First-principles data

| Formula | Space group | Theory | States at Fermi level with spin-orbit coupling [per eV per atom] |
|---|---|---|---|
| rhombohedral Rb4PaNp3Te8 (rubidium protactinium neptunium telluride) | R-3m, no. 166 | r2SCAN+rVV10 | 0.38 |